1. ordered TiSi0.5Ge0.5 [P-6m2, #187], neutral interstitial C (C_i), 36-atom supercell: TPSS electronic DOS in a window of about ±0.4 eV centered on the Fermi energy 0.582 states/eV per atom
2. tungsten silicide WSi2, slab cut parallel to the (110) plane, ~11 Å thick, outermost W replaced by Ta: SCAN electronic DOS in a window of about ±0.2 eV centered on the Fermi energy 0.462 states/eV per atom
3. MnZnS2 [P4/mmm]: DFT (LDA) E_form -0.50 eV per atom
4. zincblende CdS [F-43m, #216], (110) surface plane, 14.4 Å thick layer: DFT-r2SCAN ionisation energy 6.24 eV; vs experiment: CdS (phase not stated): ionisation energy = 6.7 eV (single crystal, (110) face, 1x1 surface)